Calculated properties

When the (11-20) surface of SrMnTeO6 (space group P312) (5.1 Å film) is calculated with r2SCAN, the electron affinity is 5.1 eV. When In2CuAgS4(1 0 0) (space group I-42m, No. 121) (8.5 Å film) is calculated with r2SCAN, the electron affinity is 5.3 eV. When Ga2Te5(1 0 1) (space group I4/m, No. 87) (15.4 Å film) is calculated with r2SCAN, the electron affinity is 4.3 eV. We ran PBEsol on ThLa2CaN4(1 0 0) (space group I4/mmm, No. 139) (7.7 Å film) and found that its electron affinity is 1.7 eV. We ran MS-PBEl on In2BaTe4(1 0 1) (space group P4/nbm, No. 125) (13.6 Å film) and found that its electron affinity is 4.0 eV. When AuNaSe2(0 1 0) (space group P21/c, No. 14) (12.5 Å film) is calculated with r2SCAN, the electron affinity is 4.8 eV. When TaCsSBr4(1 0 0) (space group C2, No. 5) (5.6 Å film) is calculated with PBEsol, the electron affinity is 4.5 eV. When the (10-10) surface of NaYTl2Cl6 (space group R-3) (8.7 Å film) is calculated with rVV10, the electron affinity is 3.0 eV. We ran PBEsol+D3 on the (010) surface of BaCF (space group C2/m) (10.8 Å film) and found that its electron affinity is 0.7 eV. When ZnLi4N2(11-20) (space group R-3m, No. 166) (7.2 Å film) is calculated with PBEsol, the electron affinity is 2.5 eV. When IrCs2OCl5(0 0 1) (space group Cmcm, No. 63) (4.3 Å film) is calculated with HSE06, the electron affinity is 4.5 eV. We ran HSEsol on Cu2GeS2Te(1 0 0) (space group Imm2, No. 44) (7.8 Å film) and found that its electron affinity is 4.5 eV. We ran HSE06 on the (100) surface of CaO2 (space group Pna21) (7.0 Å film) and found that its electron affinity is 1.2 eV. When AgScF4(0 1 0) (space group P21/c, No. 14) (7.8 Å film) is calculated with r2SCAN, the electron affinity is 3.9 eV. We ran HSE06 on Cr2MnAg2S6(1 1 0) (space group C2/m, No. 12) (10.1 Å film) and found that its electron affinity is 4.8 eV. When the (110) surface of FeF2 (space group C2/m) (12.0 Å film) is calculated with HISS (remark: not the ground state; doubtful: this k-mesh is coarse for a metal), the electron affinity is 2.0 eV. When a thin (110)-oriented layer of CuLa3O6 (about 10 Å thick (on the ordered crystal's own axes)) is calculated with HSEsol, the electron affinity is 4.1 eV. When HfSr2Te4(0 1 0) (space group Pbam, No. 55) (13.1 Å film) is calculated with r2SCAN, the electron affinity is 3.6 eV. We ran MGGAC on a nanosheet of RhTeBr (space group P3m1, No. 156) (2 layers) (remark: doubtful) and found that its electron affinity is 4.2 eV. We ran r2SCAN+D3(BJ) on a sheet of HfSeH2 (space group R-3m) (2 layers) and found that its electron affinity is 4.7 eV. We ran HSEsol on Rb2TeAt6(1 0 1) (space group I4/m, No. 87) (13.5 Å film) and found that its electron affinity is 4.2 eV. We ran HSE12 on a sheet of Hf3S5Te (space group P31m) (4 layers) (remark: doubtful) and found that its electron affinity is 4.7 eV. We ran r2SCAN on RbO2F2(0 1 0) (space group C2/m, No. 12) (8.8 Å film) and found that its electron affinity is 5.4 eV. When a sheet of LuScS2Br2 is calculated with HISS, the electron affinity is 4.0 eV. We ran HSE06 on HoNa3Cl6(0 0 1) (space group P21/c, No. 14) (10.1 Å film) and found that its electron affinity is 2.5 eV. When ZnP2(1 0 0) (space group Pna21, No. 33) (18.4 Å film) is calculated with PBEsol, the electron affinity is 3.7 eV. When SnGe2Si2(0 0 1) (space group C2/m, No. 12) (11.0 Å film, hydrogen-capped) is calculated with N12, the electron affinity is 3.5 eV. We ran HSE06 on PtSrBaO3(1 0 0) (space group C2/m, No. 12) (12.9 Å film) and found that its electron affinity is 0.9 eV. We ran r2SCAN on the (100) surface of Li2InSbSe4 (space group I-4m2) (5.6 Å film) and found that its electron affinity is 4.1 eV. When the (110) surface of BaMgGe (space group P213) (5.1 Å film) is calculated with PBEsol, the electron affinity is 2.2 eV. When a nanosheet of AsSe2 (space group C2/m, No. 12) (2 layers) is calculated with HISS+SOC (remark: doubtful), the electron affinity is 3.9 eV. When a nanosheet of CaOCl is calculated with r2SCAN+D3(BJ)-ATM, the electron affinity is 3.9 eV.